Al$_4$Ni$_2$PtRu(110) slab (#99), film 8.5 angstroms in thickness by HSE06 hybrid DFT -> calculated band gap 0.00 eV